DFT results

At the r2SCAN+rVV10 level, Ba2ZnSi2O7 [C2/c] shows a magnetic moment of 0.00 μB/atom.
At the HSE06 level, thortveitite-type Zn2P2O7 shows an electronic dielectric constant of 2.92, a min. optical phonon freq. (Γ point) of 65 cm-1 and an ω_max(Γ) with LO–TO splitting of 1237 cm-1.
At the PBEsol level, CuLi2Si2 [I4_1/amd] shows a resistivity ρ at 300 K of 11.0 μΩ-cm.
According to r2SCAN+rVV10, TiCs2O2F2 [Imm2] has an average volume per atom of 18.5 Å^3/atom.
According to r²SCAN, CsNa(BF4)2 [R-3] (remark: without LO-TO splitting) has a highest Γ-point phonon frequency of 1095 cm-1.
At the PBEsol+DMFT at 600 K with a fixed double counting level, NbMn2B4 [Immm] (double counting: fixed, kelvin: 600) shows a magnetic-ion share of the DMFT DOS at the gap edge where that share is smaller (0 if gapless or if a wide band sets the gap) of 0.0 %.
At the HSE06 level, MgBi2GeTe5 [P3m1] shows a calculated Eg (direct) of 1.43 eV.
According to r2SCAN+rVV10, SnCa2Cl6 [P-31m] has a ΔHf of -2.24 eV/atom.
According to r2SCAN+rVV10, RhMg2BaH8 [P-3m1] has a photon-energy span of the optically clear window above the lowest-lying plasmon mode of 2.58 eV, a width of the spectral range with hyperbolic behavior of 0.00 eV, a chroma of 17, a CIE 1976 lightness (L*) of 27, an a* of 13 and a color coordinate b* of -10.
According to HSE06, W2ScLuN6 [Cm] has a calculated Eg (direct) of 2.56 eV and a bandgap calculated with spin–orbit coupling (SOC) of 2.36 eV.
At the r²SCAN level, CH6B6As [P-3m1] (window: 700 1400) shows a position of the strongest Raman peak between 700 and 1400 cm⁻¹ of 858 cm-1, an absolute Raman efficiency of the dominant line in the 700–1400 cm⁻¹ window of 50.4 10⁻⁹ per cm and steradian, a total Raman efficiency S_tot in the 700–1400 cm⁻¹ window without LO lines of 158.0 10⁻⁹ per cm and steradian, an integrated intensity of the strongest Raman peak between 700 and 1400 cm⁻¹ relative to the whole spectrum of 7 % and an ω_max(Γ) without LO-TO splitting of 3181 cm-1.
At the r²SCAN level, NaAlSiS4 [I222] shows a maximum electromechanical coupling coefficient k_t² of 2.3 %, a largest d33 over all crystal orientations of 10.4 pC/N, a maximum longitudinal piezoelectric stress coefficient of 0.27 C/m2, a highest e31,f of a substrate-clamped film of 0.41 C/m2, a g33,max of 123.3 mV m/N and a max. harvester FoM e31,f²/ε of 2.2 GPa.
According to r²SCAN, Ir6Mg [R-3] has a solar-weighted absorptance of a planar surface of 26 %, a −ε′/ε″ (633 nm) of 0.47, a reflectivity at 633 nm of 75 %, a T_vis (daylight, 10 nm thick film) of 9 %, a reflectance difference between polarizations at 633 nm of 1 points and an intermediate-to-maximum principal plasma frequency ratio of 1.
At the r2SCAN with the coupling to phonons level, GaMgLi2 [F-43m] shows an electronic specific heat coefficient γ calculated with r2SCAN of 3.57 mJ/(mol K²).
According to r2SCAN+rVV10, LaLiTe2 [R-3m] has a mean refractive index change per unit pressure of 44.13 10⁻³ per GPa, a max. stress optical coefficient (SOC) of 23.1 per TPa, a largest longitudinal-mode acousto-optic figure of merit of 160.84 10⁻¹⁵ s³/kg and a highest value of the Brillouin figure n⁷p²/(ρv) of 1841.9 10⁻⁹ m² s/kg.
At the r²SCAN level, TaNaS3 [Pnma] shows a density of 4.97 g/cm3, a formation energy with respect to competing phases of 91 meV atom⁻¹ and a crystal binding energy relative to isolated atoms of 4.72 eV/atom.